First-principles data

| Compound | Space group | System | Theory | Remark | Result |
|---|---|---|---|---|---|
| TaMo3S6Se2 | Pm | +1% biaxial strain in the (001) plane | GFN1-xTB (tight binding) | - | density of states within about 0.4 eV of the Fermi energy 0.276 states/eV per atom; strain-induced change in total energy 2.001 meV atom⁻¹; ⟨σ∥⟩ (tension positive) 1.768 GPa |
| Rh₃La₄ | I4̄3d | +1% biaxial strain parallel to (110) | PBE | - | density of states within about 0.4 eV of the Fermi energy 0.586 states/eV per atom; strain-induced change in total energy 1.125 meV atom⁻¹; ⟨σ∥⟩ (tension positive) 0.742 GPa |
| barium metal | I4/mmm | - | AM05 | - | density of states within about 0.4 eV of the Fermi energy 1.414 states/eV per atom |
| MoWZr₂S₈ | P3m1 | at p = 2 GPa | vdW-DF-C09 | doubtful | density of states within about 0.4 eV of the Fermi energy 0.167 states/eV per atom |